Computed values

the gas-phase ligand exchange Ta(N(CH3)2)5 + Si2H6 → TaH(N(CH3)2)4 + CH3N(CH3)SiH2SiH3 by ωB97M-V//ωB97X-D3(BJ) => Eckart-barrier tunneling enhancement factor at the highest saddle point at 100 °C 1, Eckart-barrier tunneling enhancement factor at the highest saddle point at 200 °C 1, Eckart-barrier tunneling enhancement factor at the highest saddle point at 300 °C 1, Eckart-barrier tunneling enhancement factor at the highest saddle point at 400 °C 1
gas-phase reaction Ru(C2H5)Cp(CO)2 + Si(OH)3(Si(OH)3) → Ru(Si(OH)3)Cp(CO)2 + Si(OH)3(CH2CH3), second reactant: a molecular model of an oxygen vacancy, which is an Si-Si bond; surface modeled: silica by ωB97M-V//ωB97X-D3(BJ) => Eckart-barrier tunneling enhancement factor at the highest saddle point at 100 °C 1, Eckart-barrier tunneling enhancement factor at the highest saddle point at 200 °C 1, Eckart-barrier tunneling enhancement factor at the highest saddle point at 300 °C 1, Eckart-barrier tunneling enhancement factor at the highest saddle point at 400 °C 1
gas-phase reaction Ir(C2H4)(acac) + CH3OH → IrH(C2H4)(CH3O)(acac), acac: acetylacetonate by ωB97M-V//ωB97X-D3(BJ) => Eckart-barrier tunneling enhancement factor at the highest saddle point at 100 °C 1, Eckart-barrier tunneling enhancement factor at the highest saddle point at 200 °C 1, Eckart-barrier tunneling enhancement factor at the highest saddle point at 300 °C 1, Eckart-barrier tunneling enhancement factor at the highest saddle point at 400 °C 1
protonolysis reaction HfCl4 + (CH3)3CNH2 → Hf((CH3)3CNH)Cl3 + HCl in the gas phase by ωB97M-V//ωB97X-D3(BJ) => Eckart-barrier tunneling enhancement factor at the highest saddle point at 100 °C 1, Eckart-barrier tunneling enhancement factor at the highest saddle point at 200 °C 1, Eckart-barrier tunneling enhancement factor at the highest saddle point at 300 °C 1, Eckart-barrier tunneling enhancement factor at the highest saddle point at 400 °C 1
gas-phase reaction MoOCl3 + HCOOH → MoO(HCOO)Cl2 + HCl by ωB97M-V//ωB97X-D3(BJ) => Eckart-barrier tunneling enhancement factor at the highest saddle point at 100 °C 1, Eckart-barrier tunneling enhancement factor at the highest saddle point at 200 °C 1, Eckart-barrier tunneling enhancement factor at the highest saddle point at 300 °C 1, Eckart-barrier tunneling enhancement factor at the highest saddle point at 400 °C 1
vapor-phase conversion of Ga(C2H5)3 and CH3 into Ga(C2H4)(C2H5)2 and CH4 by an abstraction mechanism by ωB97M-V//ωB97X-D3(BJ) => Eckart-barrier tunneling enhancement factor at the highest saddle point at 100 °C 10, Eckart-barrier tunneling enhancement factor at the highest saddle point at 200 °C 3.8, Eckart-barrier tunneling enhancement factor at the highest saddle point at 300 °C 2.4, Eckart-barrier tunneling enhancement factor at the highest saddle point at 400 °C 1.9
gas-phase abstraction Ni(EtCp)2 + F → Ni(cyclo[C(CHCH3)CHCHCHCH])(EtCp) + HF by ωB97M-V//ωB97X-D3(BJ) => Eckart-barrier tunneling enhancement factor at the highest saddle point at 100 °C 1, Eckart-barrier tunneling enhancement factor at the highest saddle point at 200 °C 1, Eckart-barrier tunneling enhancement factor at the highest saddle point at 300 °C 1, Eckart-barrier tunneling enhancement factor at the highest saddle point at 400 °C 1
gas-phase reaction SiCl(CH3)3 + HBr → SiBrCl(CH3)2 + CH4 by ωB97M-V//ωB97X-D3(BJ) => Eckart-barrier tunneling enhancement factor at the highest saddle point at 100 °C 1.1, Eckart-barrier tunneling enhancement factor at the highest saddle point at 200 °C 1, Eckart-barrier tunneling enhancement factor at the highest saddle point at 300 °C 1, Eckart-barrier tunneling enhancement factor at the highest saddle point at 400 °C 1
the gas-phase abstraction Mo(PhEt)2 + CH3 → Mo(cyclo[C(CH2CH2)CHCHCHCHCH])(PhEt) + CH4, PhEt: ethylbenzene by ωB97M-V//ωB97X-D3(BJ) => Eckart-barrier tunneling enhancement factor at the highest saddle point at 100 °C 13, Eckart-barrier tunneling enhancement factor at the highest saddle point at 200 °C 4.2, Eckart-barrier tunneling enhancement factor at the highest saddle point at 300 °C 2.6, Eckart-barrier tunneling enhancement factor at the highest saddle point at 400 °C 2
the gas-phase protolysis SiH2ClNH2 + NH3 → SiH2(NH2)2 + HCl by ωB97M-V//ωB97X-D3(BJ) => Eckart-barrier tunneling enhancement factor at the highest saddle point at 100 °C 1, Eckart-barrier tunneling enhancement factor at the highest saddle point at 200 °C 1, Eckart-barrier tunneling enhancement factor at the highest saddle point at 300 °C 1, Eckart-barrier tunneling enhancement factor at the highest saddle point at 400 °C 1
homogeneous gas-phase silylation step VOCl3 + SiH2Cl2 → VO(SiHCl2)Cl2 + HCl by ωB97M-V//ωB97X-D3(BJ) => Eckart-barrier tunneling enhancement factor at the highest saddle point at 100 °C 1.1, Eckart-barrier tunneling enhancement factor at the highest saddle point at 200 °C 1.1, Eckart-barrier tunneling enhancement factor at the highest saddle point at 300 °C 1.1, Eckart-barrier tunneling enhancement factor at the highest saddle point at 400 °C 1
the gas-phase insertion Si(CH3)4 + SiHCl → CH3SiHClSi(CH3)2CH3 by ωB97M-V//ωB97X-D3(BJ) => Eckart-barrier tunneling enhancement factor at the highest saddle point at 100 °C 1.1, Eckart-barrier tunneling enhancement factor at the highest saddle point at 200 °C 1, Eckart-barrier tunneling enhancement factor at the highest saddle point at 300 °C 1, Eckart-barrier tunneling enhancement factor at the highest saddle point at 400 °C 1
gas-phase reaction TaF5 + HBr → TaBrF4 + HF by ωB97M-V//ωB97X-D3(BJ) => Eckart-barrier tunneling enhancement factor at the highest saddle point at 100 °C 1, Eckart-barrier tunneling enhancement factor at the highest saddle point at 200 °C 1, Eckart-barrier tunneling enhancement factor at the highest saddle point at 300 °C 1, Eckart-barrier tunneling enhancement factor at the highest saddle point at 400 °C 1
insertion reaction NiCl2 + SiF2 → Ni(SiClF2)Cl in the gas phase by ωB97M-V//ωB97X-D3(BJ) => κ_Eckart at 100 °C for the highest TS on the triplet path 1, κ_Eckart at 200 °C for the highest TS on the triplet path 1, κ_Eckart at 300 °C for the highest TS on the triplet path 1, κ_Eckart at 400 °C for the highest TS on the triplet path 1
gas-phase protolysis Pt(CH3)2(cod) + CH3SH → Pt(CH3S)(CH3)(cod) + CH4, cod: 1,5-cyclooctadiene by ωB97M-V//ωB97X-D3(BJ) => Eckart-barrier tunneling enhancement factor at the highest saddle point at 100 °C 3.6, Eckart-barrier tunneling enhancement factor at the highest saddle point at 200 °C 2.1, Eckart-barrier tunneling enhancement factor at the highest saddle point at 300 °C 1.6, Eckart-barrier tunneling enhancement factor at the highest saddle point at 400 °C 1.4
gas-phase abstraction reaction between Nb(N(CH3)2)5 and hydrogen atoms producing Nb(CH3NCH2)(N(CH3)2)4 plus H2 by ωB97M-V//ωB97X-D3(BJ) => Eckart-barrier tunneling enhancement factor at the highest saddle point at 100 °C 1.7, Eckart-barrier tunneling enhancement factor at the highest saddle point at 200 °C 1.4, Eckart-barrier tunneling enhancement factor at the highest saddle point at 300 °C 1.3, Eckart-barrier tunneling enhancement factor at the highest saddle point at 400 °C 1.2
the gas-phase reaction HfCpCl3 + Si(OH)(OSiH3)3 → Hf(OH)Cl3 + Si(OSiH3)3(cyclo[CHCHCHCHCH]), second reactant: a molecular model of a lone silanol; surface modeled: silica by ωB97M-V//ωB97X-D3(BJ) (remark: another of the model's groups binds in the highest saddle, which may lie too low) => Eckart-barrier tunneling enhancement factor at the highest saddle point at 100 °C 1, Eckart-barrier tunneling enhancement factor at the highest saddle point at 200 °C 1, Eckart-barrier tunneling enhancement factor at the highest saddle point at 300 °C 1, Eckart-barrier tunneling enhancement factor at the highest saddle point at 400 °C 1
gas-phase reaction SiHClI2 + HCl → SiCl2I2 + H2 by ωB97M-V//ωB97X-D3(BJ) => Eckart-barrier tunneling enhancement factor at the highest saddle point at 100 °C 1.9, Eckart-barrier tunneling enhancement factor at the highest saddle point at 200 °C 1.5, Eckart-barrier tunneling enhancement factor at the highest saddle point at 300 °C 1.3, Eckart-barrier tunneling enhancement factor at the highest saddle point at 400 °C 1.2
gas-phase ligand exchange Cu(dmap)2 + Al(CH3)3 → Cu(dmap)(CH3) + Al(dmap)(CH3)2, dmap: 1-dimethylamino-2-propoxide by ωB97M-V//ωB97X-D3(BJ) => Eckart-barrier tunneling enhancement factor at the highest saddle point at 100 °C 1, Eckart-barrier tunneling enhancement factor at the highest saddle point at 200 °C 1, Eckart-barrier tunneling enhancement factor at the highest saddle point at 300 °C 1, Eckart-barrier tunneling enhancement factor at the highest saddle point at 400 °C 1
gas-phase oxidative-addition pathway from Ru(CH2CHCH2)2 + N2H4 to Ru(CH2CHCH2)2(NH2)2 by ωB97M-V//ωB97X-D3(BJ) (remark: spin-contaminated) => Eckart-barrier tunneling enhancement factor at the highest saddle point at 100 °C 2.1, Eckart-barrier tunneling enhancement factor at the highest saddle point at 200 °C 1.6, Eckart-barrier tunneling enhancement factor at the highest saddle point at 300 °C 1.4, Eckart-barrier tunneling enhancement factor at the highest saddle point at 400 °C 1.2